Simulation summary

SbAlSe2Te, 2D form, constrained to the SbScSe2Te lattice | DFT (PBEsol) (remark: doubtful) | electron affinity χ 4.44 eV
Pb2SSe, 2D form | DFT (PBEsol) (remark: doubtful) | electron affinity χ 3.08 eV
ZnCl2 (zinc(II) chloride), 2D form | r2SCAN+D3(BJ) | electron affinity χ 2.80 eV
MoSe2, sheet, +1% biaxial strain in its plane | HSE06@PBE | electron affinity χ 3.47 eV
GaTe (gallium monotelluride), 2D form | HSEsol | electron affinity χ 3.63 eV
HfZrSe4, 2D form, both in-plane lattice constants changed by +3% | HSE06@PBE | electron affinity χ 4.60 eV
GaS (gallium monosulfide), 2D form | DFT (PBEsol) | electron affinity χ 3.77 eV
MoO2Br2 (molybdenum dioxydibromide), 2D form, both in-plane lattice constants changed by +1% | DFT (PBEsol) | electron affinity χ 5.49 eV
MoWS4, 2D form | DFT (PBEsol) | electron affinity χ 4.04 eV
WMoSe4, 2D form, uniaxial ΔL/L0 = -0.75% along the in-plane direction orthogonal to a shortest lattice vector | DFT (PBE) | electron affinity χ 3.66 eV
ZrPI, 2D form, both in-plane lattice constants changed by +3% | DFT (PBEsol) (remark: doubtful) | electron affinity χ 4.78 eV
SrBiS2F, 2D form | LAK | electron affinity χ 4.03 eV
BiSb3SeTe5, sheet | DFT (PBEsol) (remark: doubtful) | electron affinity χ 4.33 eV
Ga4Se3Te3, sheet | revTPSS (remark: doubtful) | electron affinity χ 4.39 eV
CaH2O2, 2D form | PBEsol+D3(BJ) | electron affinity χ 0.63 eV
WSeTe, 2D form | DFT (PBEsol) (remark: doubtful) | electron affinity χ 3.87 eV